DFT results

Compound, Space group, Case, Theory, Remark, Result
pašavaite (Pd3Pb2Te2), -, "V_Pd^{0} center (9-fold site), 28 atoms per supercell", PBEsol, -, density of states within about 0.4 eV of the Fermi level 0.360 states/eV per atom
magnesium copper oxide (MgCu2O3), Pmmn, "Bi_Cu center, 6.25% Bi doping", PBEsol, -, density of states within about 0.4 eV of the Fermi level 0.397 states/eV per atom
intermetallic LaY2In9, P4/mmm, "Sn_In center (site 3 of 4), 1 in every 18 substituted", r2SCAN, -, density of states within about 0.4 eV of the Fermi level 0.428 states/eV per atom
intermetallic Zr3Ir4, R-3, "Pt_Ir center (14-fold site), 1 in every 16 substituted", PBEsol, -, density of states within about 0.4 eV of the Fermi level 0.585 states/eV per atom
intermetallic Cu3Sn, I4/mmm, -, SOGGA, -, density of states within about 0.4 eV of the Fermi level 0.291 states/eV per atom
intermetallic La5Ag2Zn, I4/mcm, -, PBEsol, -, density of states within about 0.4 eV of the Fermi level 1.136 states/eV per atom
intermetallic CaMn4Al8, Immm, "Ca_Al^{0} center (12-fold site), 26 atoms per supercell", LDA, -, density of states within about 0.4 eV of the Fermi level 0.812 states/eV per atom; net spin moment of the cell 0.027 μB; largest spin moment on one atom 0.018 μB
β-elemental mercury, -, "C_i^{0} center, 32 atoms per supercell", r2SCAN, doubtful: it relaxed to a cell whose proportions differ from the given one's by over 8%, density of states within about 0.4 eV of the Fermi level 0.243 states/eV per atom
Y6P2As3Sb, C2/m, -, HSE06, -, density of states within about 0.4 eV of the Fermi level 0.076 states/eV per atom
Pt2NiAl3, P4/mmm, -, PBEsol, -, density of states within about 0.4 eV of the Fermi level 0.370 states/eV per atom; shear modulus (Hill average) 42.64 GPa; Young's modulus (Hill average) 119.0 GPa; elastic constant C11 201.3 GPa; elastic constant C12 179.0 GPa; elastic constant C13 187.7 GPa
intermetallic Ru2PtAl3, Cmmm, "Zn_Al center (14-fold site), 1 in every 12 substituted", r2SCAN, -, density of states within about 0.4 eV of the Fermi level 0.413 states/eV per atom
Pu2Ni2Sn, P4/mbm, -, PBEsol, not the ground state, density of states within about 0.4 eV of the Fermi level 2.655 states/eV per atom; spin polarisation near the Fermi level 78.60 %; largest spin moment on one atom 4.632 μB